Calculated properties

When In2ZnCa2 [#12] is calculated with rVV10, the DOS within ~0.2 eV of E_F is 0.581 states/eV per atom. When Zn2LaSrSi2 [#164] (biaxial ε_∥ = +0.75%, (0001) plane) is calculated with sX-LDA, the DOS within ~0.2 eV of E_F is 0.395 states/eV per atom.